Simulation summary

Formula; Space group; Theory; Remark; Formation energy referenced to the Cmcm phases of InBr and InCl [meV atom⁻¹]
ordered InBr₀.₅Cl₀.₅; Pm; PET-OMAD-S (machine-learned potential); doubtful: the cell and its end members may not have kept one structure; 5.806